Simulation summary

Task: estimate the r2SCAN molecular dynamics result for the recoil ejection of Zn from the surface of amorphous InGaZnO4 (bare surface) (Zn atom 1.55 Å below the topmost atom, with 3 Zn-O bonds to the surface, 11.84 eV recoil along the outward surface normal, 1.16 nm² cell, 0 K, single trajectory) (remark: a learned potential made the glass).
Answer: outward normal displacement of Zn at t = 8.98 fs 0.53 Å, outward normal displacement of Zn at t = 18.62 fs 1.06 Å, outward normal displacement of Zn at t = 27.28 fs 1.50 Å, outward normal displacement of Zn at t = 38.97 fs 2.03 Å, outward normal displacement of Zn at t = 52.67 fs 2.56 Å and outward normal displacement of Zn at t = 68.83 fs 3.09 Å